{"formula": "Zr2Ag", "case": "film, in (001) orientation,, approximately 12 Å thick, with Hf on the outermost Zr sites", "xc": "DFT-PBEsol", "DOS within ~0.2 eV of E_F [states/eV per atom]": 1.555}
{"formula": "TiIrSi2", "sg": "P21/m", "case": "(001)-oriented surface, film 18.1 angstroms in thickness", "xc": "r2SCAN+rVV10", "DOS within ~0.2 eV of E_F [states/eV per atom]": 0.479}
{"formula": "TaWS4", "sg": "Cm", "case": "2D form, 1-layer", "xc": "r2SCAN+rVV10", "DOS within ~0.2 eV of E_F [states/eV per atom]": 0.350}
{"formula": "Pt2GeSi", "sg": "Pmma", "case": "(100)-oriented surface, film 9.9 angstroms in thickness", "xc": "LDA (VWN)", "DOS within ~0.2 eV of E_F [states/eV per atom]": 0.193}
{"formula": "VPBr", "sg": "P63mc", "case": "2D form, 2 layers thick", "xc": "PBE+D3(BJ)", "DOS within ~0.2 eV of E_F [states/eV per atom]": 0.862, "spin polarization ratio near the Fermi energy [%]": -24.79, "highest spin moment of any atom [Bohr magnetons]": 0.346}
{"formula": "hexagonal close-packed Tc", "xc": "rev-vdW-DF2", "DOS within ~0.2 eV of E_F [states/eV per atom]": 0.986, "mean Fermi velocity ⟨v_F⟩ [10⁵ m/s]": 5.607}
{"formula": "MoGeSi", "sg": "I4mm", "case": "(110)-oriented surface, film 4.6 angstroms in thickness", "xc": "DFT-PBEsol", "DOS within ~0.2 eV of E_F [states/eV per atom]": 0.749}
{"formula": "Pd2InSb", "case": "film, in (100) orientation,, thickness ≈ 8 Å, indices referred to the ordered cell", "xc": "DFT (r2SCAN)", "DOS within ~0.2 eV of E_F [states/eV per atom]": 0.422}
{"formula": "Fe2Ni3", "case": "(001) film, about 13 Å thick ({110} on the underlying cubic axes), with Co for the outermost Ni", "xc": "DFT-PBE", "DOS within ~0.2 eV of E_F [states/eV per atom]": 1.028, "spin polarization ratio near the Fermi energy [%]": -70.51, "highest spin moment of any atom [Bohr magnetons]": 2.705}
{"formula": "rock salt HfN", "sg": "Fm-3m", "case": "(110)-oriented surface, film 12.7 angstroms in thickness", "xc": "DFT-PBE", "DOS within ~0.2 eV of E_F [states/eV per atom]": 0.431}
{"formula": "Hf2ZrC3", "sg": "P-3m1", "xc": "DFT (r2SCAN)", "DOS within ~0.2 eV of E_F [states/eV per atom]": 0.123}
{"formula": "Ba2PdO3", "case": "film, in (100) orientation,, approximately 10 Å thick, with Ca on the outermost Ba sites", "xc": "DFT-PBE", "DOS within ~0.2 eV of E_F [states/eV per atom]": 0.276}
{"formula": "CuSeS", "sg": "Pca21", "case": "(100) surface, 9.0 Å film", "xc": "DFT-PBE", "DOS within ~0.2 eV of E_F [states/eV per atom]": 0.677}
{"formula": "ScAg2", "sg": "I4/mmm", "case": "(110)-oriented surface, film 5.0 angstroms in thickness", "xc": "DFT-PBE", "DOS within ~0.2 eV of E_F [states/eV per atom]": 0.942}
{"formula": "Ni2InBi", "sg": "Pmn21", "case": "(100)-oriented surface, film 8.1 angstroms in thickness", "xc": "PW91", "DOS within ~0.2 eV of E_F [states/eV per atom]": 0.672}
{"formula": "body-centered tetragonal In", "xc": "optB88-vdW", "DOS within ~0.2 eV of E_F [states/eV per atom]": 0.441, "mean Fermi velocity ⟨v_F⟩ [10⁵ m/s]": 14.96}
{"formula": "quaternary Heusler VFeCoAl", "case": "(110)-oriented surface, film 8.0 angstroms in thickness", "xc": "DFT (r2SCAN)", "remark": "doubtful", "DOS within ~0.2 eV of E_F [states/eV per atom]": 0.701, "spin polarization ratio near the Fermi energy [%]": -12.50, "highest spin moment of any atom [Bohr magnetons]": 2.160}
{"formula": "Co3Cu2", "sg": "Immm", "case": "(001)-oriented surface, film 19.0 angstroms in thickness", "xc": "DFT-PBE", "DOS within ~0.2 eV of E_F [states/eV per atom]": 1.039, "spin polarization ratio near the Fermi energy [%]": -68.32, "highest spin moment of any atom [Bohr magnetons]": 1.670}
{"formula": "MoSi2-type Hf2Cu", "xc": "DFT-PBEsol", "DOS within ~0.2 eV of E_F [states/eV per atom]": 0.512, "mean Fermi velocity ⟨v_F⟩ [10⁵ m/s]": 3.866}
{"formula": "Ti2SiGe3", "sg": "C2", "case": "(100) surface, 6.4 Å film", "xc": "DFT-PBEsol", "DOS within ~0.2 eV of E_F [states/eV per atom]": 0.667}
{"formula": "Ni2GeSi", "sg": "Pmn21", "xc": "DFT (LDA)", "DOS within ~0.2 eV of E_F [states/eV per atom]": 0.260}
{"formula": "Hf2SiSn", "sg": "P21/m", "case": "(010) surface, 7.8 Å film", "xc": "DFT-PBE", "DOS within ~0.2 eV of E_F [states/eV per atom]": 0.531}
{"formula": "WMoO4", "sg": "Cmmm", "case": "(010)-oriented surface, film 14.0 angstroms in thickness", "xc": "DFT-PBE", "DOS within ~0.2 eV of E_F [states/eV per atom]": 0.367}
{"formula": "Co2Cu2Al", "sg": "Imm2", "xc": "DFT-PBEsol", "DOS within ~0.2 eV of E_F [states/eV per atom]": 0.663, "spin polarization ratio near the Fermi energy [%]": -39.66, "highest spin moment of any atom [Bohr magnetons]": 1.520}
{"formula": "NbAs2", "sg": "C2/m", "case": "(100) surface, 4.0 Å film", "xc": "DFT-PBEsol", "DOS within ~0.2 eV of E_F [states/eV per atom]": 0.704}
{"formula": "Ir4ZnAlB4", "sg": "C2/m", "xc": "DFT (r2SCAN)", "DOS within ~0.2 eV of E_F [states/eV per atom]": 0.203}
{"formula": "TiNbRu2", "sg": "P4/mmm", "xc": "DFT-PBEsol", "DOS within ~0.2 eV of E_F [states/eV per atom]": 0.753, "mean Fermi velocity ⟨v_F⟩ [10⁵ m/s]": 3.534}
{"formula": "WMo2", "sg": "Fmmm", "xc": "WC", "DOS within ~0.2 eV of E_F [states/eV per atom]": 0.574, "mean Fermi velocity ⟨v_F⟩ [10⁵ m/s]": 7.356}
{"formula": "TiNbO4", "sg": "Cmmm", "case": "(100) surface, 13.2 Å film", "xc": "vdW-DF-cx", "DOS within ~0.2 eV of E_F [states/eV per atom]": 0.444}
{"formula": "CaMn2Ge2", "sg": "I4/mmm", "case": "(100) surface, 3.9 Å film", "xc": "DFT-PBEsol", "DOS within ~0.2 eV of E_F [states/eV per atom]": 0.735, "spin polarization ratio near the Fermi energy [%]": -14.61, "highest spin moment of any atom [Bohr magnetons]": 2.918}
{"formula": "RhCuAl4", "sg": "I422", "case": "(100)-oriented surface, film 5.9 angstroms in thickness", "xc": "DFT (LDA)", "remark": "doubtful", "DOS within ~0.2 eV of E_F [states/eV per atom]": 0.436}
{"formula": "Au5Ag", "sg": "C2/m", "case": "(100)-oriented surface, film 14.3 angstroms in thickness", "xc": "WC", "DOS within ~0.2 eV of E_F [states/eV per atom]": 0.294}